delta-Al3Pd2 (space group P-3m1), Y substitutional on Pd, substitution level 1/18 / GGA-PBEsol / N(E) within ~0.4 eV of EF 0.262 states/eV per atom
Sc4Si3 (space group I-43d), neutral B at an interstitial site, 28 atoms per supercell / MS0 / N(E) within ~0.4 eV of EF 0.373 states/eV per atom
ZnSc6Se5 (space group C2/m) / r²SCAN / V/N 20 Å^3/atom
InAgAu4 (space group C2/m) / N12 / V/N 18 Å^3/atom